First-principles data

a-InGaZnO4 model prepared by cooling at 270 K/ps, O atom (neighbours Ga at 1.86 Å (which has 4 O), Zn at 1.96 Å (4 O), In at 2.31 Å (6 O), In at 2.35 Å (5 O)), melt-quench model no. 3, without defects, 1 eV smearing, energy calibration from the experimental ZnO peak position
functional: r2SCAN with a full core hole
remark: not checked against measurements; a learned potential made the glass
absolute height of the 1st of 3 peaks in the oxygen K-edge absorption spectrum: 1.12 Mb
maximum cross-section σ_max of O K-edge absorption peak 2 of 3: 0.44 Mb
maximum cross-section of the 3rd of 3 peaks in the O K-edge absorption spectrum: 0.35 Mb